compound	theory	remark	result
amorphous Bi9.8Ti2.4Te22.7O65	r2SCAN with HSE06's shift	a learned potential made the glass	calculated Tauc gap 3.59 eV; refractive index at 633 nm 2.239
amorphous Zr20.3Hf14.4Sc4.3O31.1N29.9	r2SCAN+rVV10	a learned potential made the glass	density 7.088 g/cm³; Young's modulus 156 GPa; mean coordination of the cations 5.87; mean bond length 2.149 Å; formation energy -2.69 eV/atom
amorphous Al37Ta35Hf28 oxide	r2SCAN with HSE06's shift	a learned potential made the glass	calculated Tauc gap 4.99 eV; refractive index at 633 nm 1.957
amorphous B41N30H29 at 2.492 g/cm³	r2SCAN+rVV10	a learned potential made the glass	Young's modulus 317 GPa; mean coordination 3.98; mean bond length 1.578 Å; formation energy -0.490 eV/atom; pressure 13 GPa